DFT (r2SCAN) gives ordered TaAs0.5P0.5 (space group R3m) (remark: doubtful) a Drude plasma frequency for light polarized along c of 5.062 eV and a bulk resistivity × MFP, c direction of 9.742 10⁻¹⁶ Ω m².
DFT (r2SCAN) predicts that TiCuAl (space group P4/nmm) (remark: doubtful) has a Drude plasma frequency for light polarized along c of 3.509 eV.
DFT (r2SCAN) predicts that SrSi2 (space group P63/mmc) (remark: doubtful) has a Drude plasma frequency for light polarized along c of 3.798 eV.
r2SCAN+D3(BJ)-ATM predicts that hexagonal TiB2 (remark: doubtful) has a Drude plasma frequency for light polarized along c of 3.531 eV.
DFT (r2SCAN) predicts that TaRuCoAl (space group P4mm) (remark: doubtful) has a Drude plasma frequency for light polarized along c of 1.759 eV and a bulk resistivity × MFP, c direction of 62.65 10⁻¹⁶ Ω m².
DFT (r2SCAN) predicts that intermetallic ScZrCuZn (space group P4mm) has a Drude plasma frequency for light polarized along c of 2.917 eV, a product of resistivity and electron mean free path, averaged over directions of 15.29 10⁻¹⁶ Ω m², a product of resistivity and electron mean free path in the ab plane of 13.01 10⁻¹⁶ Ω m² and a bulk resistivity × MFP, c direction of 23.49 10⁻¹⁶ Ω m².
DFT (r2SCAN) gives intermetallic Ba2Zn3 (space group P-3m1) (remark: doubtful) a Drude plasma frequency for light polarized along c of 2.509 eV and a bulk resistivity × MFP, c direction of 28.03 10⁻¹⁶ Ω m².
DFT (r2SCAN) predicts that WSn2 (space group I4/mcm) (remark: doubtful) has a Drude plasma frequency for light polarized along c of 2.972 eV and a bulk resistivity × MFP, c direction of 26.30 10⁻¹⁶ Ω m².
DFT (PBEsol) gives Ba2NiCuAs2 (space group P-6m2) (on the lattice of Ba2NiAuAs2) (remark: doubtful: two programs disagree under PBEsol) a Drude plasma frequency for light polarized along c of 0.363 eV and a bulk resistivity × MFP, c direction of 452.4 10⁻¹⁶ Ω m².
DFT (r2SCAN) gives intermetallic Ti3Au2Ga (space group P4/mmm) (remark: doubtful) a Drude plasma frequency for light polarized along c of 3.161 eV.
DFT (r2SCAN) gives intermetallic IrPtSn4 (space group P4/mmm) (remark: doubtful) a Drude plasma frequency for light polarized along c of 4.807 eV.
DFT (PBEsol) predicts that V2AlC (space group R-3m) (on the lattice of Ti2AlC) (remark: doubtful) has a Drude plasma frequency for light polarized along c of 3.907 eV.
DFT (r2SCAN) predicts that intermetallic Hf2NbRu2Cu (space group P4mm) (remark: doubtful) has a Drude plasma frequency for light polarized along c of 2.218 eV and a bulk resistivity × MFP, c direction of 55.44 10⁻¹⁶ Ω m².
DFT (r2SCAN) predicts that intermetallic LaTiCu2Ga (space group I-4m2) (remark: doubtful: two programs disagree under PBEsol) has a Drude plasma frequency for light polarized along c of 2.278 eV and a bulk resistivity × MFP, c direction of 23.61 10⁻¹⁶ Ω m².
DFT (r2SCAN) gives SrCa3Zn2 (space group P4/mmm) (remark: doubtful) a Drude plasma frequency for light polarized along c of 3.767 eV.
DFT (r2SCAN) gives the yttrium titanium niobium silicide Y2TiNbSi2 (space group P-4m2) (remark: doubtful: the cells may be in different spin or electronic states, so their differences needn't come from the stated change) a Drude plasma frequency for light polarized along c of 1.672 eV.
DFT (r2SCAN) predicts that the gallium tin oxide GaSnO2 (space group R-3m) (remark: doubtful) has a Drude plasma frequency for light polarized along c of 1.600 eV and a bulk resistivity × MFP, c direction of 203.5 10⁻¹⁶ Ω m².